{"formula": "4H-SiC", "case": "interstitial Mo atom (Moᵢ), M_tot = 1 μ_B at q = +1, M_tot = 0 μ_B at q = 0", "xc": "HSE06 hybrid DFT", "transition level above valence band (+1/0) [eV]": 1.90, "transition level below conduction band (+1/0) [eV]": 1.24}